wurtzite-type AlN substituted with magnesium on 6.25% of the cation sites and compensating nitrogen vacancies on 2.08% of the nitrogen sites, stress-free, one quasi-random Al45Mg3N47 cell, uniform polarization reversal through the layered hexagonal structure by DFT (r2SCAN) (remark: not checked against measurements) => transition-state energy for polarization switching, relative to the initial polar state 176.8 meV per formula unit, ΔE(reversed − initial), same dopant site occupancy 2.7 meV per formula unit
calcium-doped Hf₀.₂₅Zr₀.₇₅O₂ in the polar Pca2_1 phase, Ca on 3.12% of cation sites with compensating V_O on 1.56% of O sites, stress-free, one quasi-random Zr24Hf7CaO63 cell, uniform polarization reversal with oxygen crossing the cation planes, through Pbcm by r2SCAN+rVV10 (remark: not checked against measurements) => transition-state energy for polarization switching, relative to the initial polar state 138.6 meV per formula unit, ΔE(reversed − initial), same dopant site occupancy 0.2 meV per formula unit, P_s along c (ΔP/2) 65.7 μC/cm2
polar orthorhombic ZrO₂ (space group Pca2_1) with 3.12% of the cations replaced by Ba and 6.25% by Ta, stress-free, one quasi-random Zr29Ta2BaO64 cell, uniform polarization reversal with the polar and spacer layers swapping roles by HSE06 on r2SCAN+rVV10 geometries (remark: not checked against measurements) => transition-state energy for polarization switching, relative to the initial polar state 34.5 meV per formula unit
polar o-phase ZrO₂ (Pca21, No. 29) with S at an anion-site fraction of 1.56%, stress-free, Zr32O63S cell, uniform polarization reversal with the polar and spacer layers swapping roles by DFT-PBEsol (remark: not checked against measurements; the saddle didn't fully converge) => transition-state energy for polarization switching, relative to the initial polar state 53.1 meV per formula unit